First-principles data

At the DFT (r2SCAN) level, N on the Ga site in GaN (charge state +1, C_3v symmetry) shows a ⟨d(N–N)⟩ over 3 N neighbors of the defect N of 1.492 angstrom and a total spin moment m_spin of 1 Bohr magnetons. According to HSE06 at r2SCAN's lattice, N on the Si site in beta-Si3N4 (defect charge +2, Cs point symmetry) has a ⟨d(N–N)⟩ over 3 N neighbors of the defect N of 1.345 angstrom.